Calculated properties

With PBEsol with a finer k-mesh on r²SCAN+rVV10 geometries, we obtain for a Pca2_1 Hf$_{0.5}$Zr$_{0.5}$O$_{2}$(111) ferroelectric capacitor with Ir(111) electrodes under short-circuit boundary conditions (6 cation planes thick, ordered alloy, fcc Ir strained to fit the film, abrupt single-domain model, polarization counted from cubic fluorite, with 1/2 O removed for each outermost cation at its top interface, polarized away from the top interface) (remark: not checked against measurements; includes any change in the interface's reconstruction) an energy of the oxygen-poor interface relative to the stoichiometric one (uncorrected, chemical potential set by O$_{2}$ at 0 K) of 2.89 eV per O removed.
With r2SCAN, we obtain for an O atom (bonded to 2 In and 2 Zn at 1.96 to 2.31 Å) in amorphous phase of In-Ga-Zn-O with 2:1:3 cation stoichiometry (pristine structure from quench run 7) (remark: such values missed their lab check; a learned potential made the glass) a ¹⁷O quadrupole coupling C_Q (eQV_zz/h) of 1.46 MHz and an electric field gradient asymmetry parameter of 0.35.
Calculations on CH3 adsorbed on Ru(10-15) precovered with 1.2 dmbd per nm² (1.69 nm² cell, dmbd: 2,3-dimethylbutadiene) with rev-vdW-DF2 (remark: this method missed its lab check on clean surfaces) yield an energy of adsorption (negative = exothermic) of -2.64 eV.
Calculations on a freestanding 0.59 nm thick membrane with (001) surface orientation, made of tantalum monoarsenide in I4$_{1}$md, no. 109 (asymmetric slab of 4 atomic layers, ordered O adlayer (8.4 atoms/nm²) on the Ta-terminated top surface, 300 K, transport along the higher-conductivity in-plane <100> direction) with PBEsol on rescaled r²SCAN geometries (remark: not checked against measurements) yield a ballistic conductance normalised to width of 4.28 G₀/nm, a ballistic conductance per unit cross-sectional area of 0.569 ×10¹⁵ S/m², a ballistic conductance per area normalized to the bulk value of 14.0, a σ/σ$_{bulk}$ in the constant relaxation time approximation with τ = τ$_{bulk}$ of 15.1 and a ballistic conductance relative to the clean film along the same crystal direction of 1.24.
Calculations on the reactant complex of the gas-phase protolysis Pt(acac)2 + H2O2 → Pt(acac)(OOH) + Hacac (singlet; Hacac: acetylacetone (enol), acac: acetylacetonate) with ωB97X-D3(BJ) yield a d(H–O) for the bond formed by the reaction of 1.97 Å and a bond order (Mayer) of the H–O bond formed on going from reactants to products of 0.03.
Calculations on an interstitial In atom in a-SiOₓ (x = 1.75) (charge state q = 0, lowest-energy site per supercell, averaged over supercells) with HSE06 on r²SCAN geometries (remark: not checked against measurements; the glass is a bond-switching model) yield an E$_{sol}$ vs. isolated In atom of -0.14 eV.
With PBEsol at r²SCAN's lattice, we obtain for the C$_{As}$-Li$_{i}$ complex in cubic gallium monoarsenide (charge state 0, C_3v symmetry) a length of the Li–C bond at the defect center in a supercell of 64 lattice sites with single-k-point sampling of 2.249 Å and an average C–Ga bond length (4 bonds of the defect C, 64-site supercell, single k-point) of 2.087 Å.
Calculations on the Mg$_{C}$-V$_{C}$ complex in cubic diamond (carbon) (most stable geometry for each charge state) with r2SCAN (remark: the spin is unsure) yield a relaxation volume in charge state 0 of 6.1 Å³, a dE_f/dε for biaxial strain in the (001) plane, tension positive, q = 0 of -308 meV/%, a strain derivative of the defect formation energy for uniaxial stress along [110] (tensile strain positive), charge state 0, minimum over defect orientations of -190 meV/% and a dE_f/dε for uniaxial stress ∥ [110] (ε > 0 in tension, q = 0, max. over orientations) of -114 meV/%.
With r2SCAN, we obtain for an O atom (bonded to 4 Ga; 2.93 Å from the defect) at interstitial H (charge +1; as a hydroxyl; nearest metals Ga at 2.5 Å, Ga at 2.5 Å, Ga at 2.6 Å, Ga at 2.8 Å and Ga at 2.8 Å) in amorphous Ga$_{2}$O$_{3}$ (remark: such values missed their lab check; a learned potential made the glass) a ¹⁷O quadrupole coupling C_Q (eQV_zz/h) of -1.90 MHz and an electric field gradient asymmetry parameter of 0.53.
Calculations on the gas-phase dissociative electron attachment e⁻ + Zr(OMe)4(PH3) → Zr(OMe)3(PH3)⁻ (as loosely held pieces) + OCH3 with PBE0-D3(BJ)//ωB97X-D3(BJ) (remark: not checked against measurements) yield a thermodynamic threshold (T = 0 K) of 4.39 eV.
With transition-state theory with Eckart tunneling on PW6B95-D3(BJ)//ωB97X-D3(BJ), we obtain for the gas-phase silylation Ni(Me-amd)2 + SiH4 → Ni(Me-amd)(SiH3) + HMe-amd (HMe-amd: N,N'-dimethylacetamidine, Me-amd: N,N'-dimethylacetamidinate) (remark: not checked against measurements; needs a change of spin, so may be far slower) a common logarithm of the limiting high-pressure second-order rate constant in cm³/(molecule·s) at 100 °C via the triplet pathway of -24.3, a common logarithm of the limiting high-pressure second-order rate constant in cm³/(molecule·s) at 200 °C via the triplet pathway of -21.7, a common logarithm of the limiting high-pressure second-order rate constant in cm³/(molecule·s) at 300 °C via the triplet pathway of -19.9 and a common logarithm of the limiting high-pressure second-order rate constant in cm³/(molecule·s) at 400 °C via the triplet pathway of -18.6.
With RPBE//rev-vdW-DF2, we obtain for the reaction H2O2* → 2 OH* on Mo(110) precovered with 1.7 PhEt per nm² (1.75 nm² cell, PhEt: ethylbenzene) (remark: the search may have missed a lower arrangement of the layer; no saddle, as the path falls straight to the products; a reactant or product has no intact minimum) a ΔE from the separately adsorbed products to the top of the proposed path of 4.70 eV and an E$_{max}$(proposed path) − E(gas-phase reactant) of 0.04 eV.
With HSE06, we obtain for Cl$_{Te}$ in zinc-blende ZnTe (total spin moment of 1 μB in the 0 charge state and 0 μB in the -1 charge state) (remark: one charge is never the lowest (negative U); such energies were too low in their lab check) a vertical defect-to-conduction-band transition energy, initial charge -1 of 1.57 eV and a vertical emission energy for radiative capture of a hole by the defect in charge state -1 of 0.67 eV.
Calculations on the reaction SiH2SiH2* → 2 SiH2* on Si-terminated Mo3Si(110) precovered with 4.4 Cl per nm² (1.35 nm² cell) with optB88-vdW//rev-vdW-DF2 (remark: not checked against measurements) yield a reaction energy E$_{rxn}$, non-interacting separate adsorbates of -0.44 eV.
With HSE06 on r²SCAN geometries, we obtain for a Ga atom (bonded to 4 O at 1.81 to 1.87 Å) in amorphous phase of In-Ga-Zn-O with 3:2:1 cation stoichiometry (pristine structure from quench run 3) (remark: such values missed their lab check; a learned potential made the glass) a NQCC C_Q for Ga-71 of -16.0 MHz.
With PBEsol on r²SCAN geometries, we obtain for vacancy-mediated migration of cadmium in platinum dialuminide in Fm$\bar{3}$m, no. 225 (occupying the Al lattice site, associated with a missing Al atom) (remark: not checked against measurements) an E$_{b}$(solute–vacancy), with E$_{b}$ > 0 for attraction of 0.12 eV.
With HISS + transition-state theory with r²SCAN prefactors, we obtain for H interstitial defect in a low-density amorphous InGaZnO$_{4}$ network (5.53 g cm⁻³) (168-atom supercell, sample 3) (remark: a learned potential made the glass; the activation energy is too high, to judge by measurements) a log10(D [cm²/s]) (q = +1, T = 100 °C) of -20.4, a log10(D [cm²/s]) (q = +1, T = 200 °C) of -16.6, a log10(D [cm²/s]) (q = +1, T = 300 °C) of -14.2 and a log10(D [cm²/s]) (q = +1, T = 400 °C) of -12.5.
Calculations on a Cl atom (bonded to Ge) of intact adsorbed GeCl4 on clean Ir(111) (adsorption density 0.98 nm⁻²) with PBEsol ΔSCF on r²SCAN+rVV10 geometries (remark: its lab check passed, but had no case like this; partly dissociated, with a bond stretched by over 18%; at best metastable, as a reacted form is lower; a charge-transfer final state, so the main line may lie higher) yield a Cl 2p3/2 binding energy (referenced to the Fermi level, calibrated to one measured line) of 198.14 eV.
Calculations on the reaction (MeCp)* + O* → cyclo[C(CH2)CHCHCHCH]* + OH* on Rh(100) with r²SCAN+rVV10//rev-vdW-DF2 (remark: not checked against measurements) yield a reaction energy E$_{rxn}$, non-interacting separate adsorbates of -0.40 eV.
Calculations on the vapor-phase abstraction reaction of RhH(CO)$_{4}$ with bromine atoms producing Rh(CO)$_{4}$ and HBr with PW6B95-D3(BJ)//ωB97X-D3(BJ) (remark: the same calculation in ωB97M-V missed its lab check on transition metals' reaction enthalpies) yield a 298 K reaction enthalpy of -88.8 kJ mol⁻¹.
Calculations on Be$_{Ta}$ in orthorhombic tritantalum pentanitride (Wyckoff position 8f, coordinated by 6 N at 2.09 Å on average) with r²SCAN with HSE06 band edges (remark: a charge may not be stable) yield a (3−/+) CTL above the VBM of 1.20 eV and a (3−/+) CTL below the CBM of 1.07 eV.
Calculations on Ca on Y's site next to Zr on Y's site in cubic Y2O3 in Ia-3 (charge -1, spin 1/2, on the Y site with 6 O at a mean 2.28 Å and the Y site with 6 O at a mean 2.28 Å, about C1 symmetry, nucleus: O with 1 Zr at 2.17 Å, 2 Y at 2.26 to 2.35 Å and 1 Ca at 2.44 Å, 2.17 Å from the atom with the most spin) with r²SCAN on HSE06 geometries (remark: in a test radical the isotropic part was over 25% off the all-electron value) yield a Fermi contact hyperfine coupling a$_{iso}$ of ¹⁷O of -15.5 MHz and an anisotropic ¹⁷O hyperfine coupling constant b (A∥ = a + 2b) of -1.92 MHz.
Calculations on the F$_{O}$-N$_{O}$ complex in zircon-type ZrSiO$_{4}$ (charge -1, spin 1/2, about Cs symmetry, nucleus: F with 1 Si at 1.67 Å and 2 Zr at 2.26 to 2.57 Å, part of the defect, 2.26 Å from the atom with the most spin) with HSE06 (remark: this charge is never the stable one) yield a local spin population from Voronoi analysis of 0.040 electrons and a spin-up minus spin-down p occupation in the atom's PAW sphere of 0.004 electrons.
Calculations on the reaction Si-O + H2 → Si-H + H-O of one molecule with one Si-O bond in Si$_{30}$B$_{8}$O$_{72}$ glass (a borosilicate with cation ratio B:Si = 4:15) (3-bond average, typical sites) with r²SCAN on r²SCAN+rVV10 geometries (remark: barely checked against measurements; the glass is a bond-switching model; probably about 0.2 eV too low, to judge by coupled cluster on molecules) yield an energy of the activated complex relative to the free gas and the bare glass of 2.75 eV and a transition-state energy above the molecule's lowest state beside the bond of 2.70 eV.